Simulation summary

Formula & Case & Method & Remark & 298 K enthalpy referenced to the isolated reactants [kJ mol⁻¹] \\
\hline
intermediate minimum on the potential energy surface for the gas-phase oxidative addition Pt(CH3)2 + SiH2Cl2 → Pt(SiH2Cl)(CH3)2Cl & spin singlet, original and newly formed bonds coexisting & PBE0-D3(BJ)//ωB97X-D3(BJ) & not checked against measurements & -109.7 \\
exit-channel complex of the gas-phase ScCl3 + AlI3 → ScCl2I + AlClI2 ligand exchange & singlet spin state & PBE0-D3(BJ)//ωB97X-D3(BJ) & not checked against measurements & -157.2 \\
ligand-exchange intermediate for SiF4(g) + AlH(CH3)2(g) → SiHF3(g) + Al(CH3)2F(g) & spin singlet, original and newly formed bonds coexisting & PW6B95-D3(BJ)//ωB97X-D3(BJ) & not checked against measurements & -28.6 \\
exit-channel complex of the gas-phase SnCl4 + Zn(C2H5)2 → Sn(C2H5)Cl3 + Zn(C2H5)Cl ligand exchange & singlet spin state & ωB97M-V//ωB97X-D3(BJ) & not checked against measurements & -145.3 \\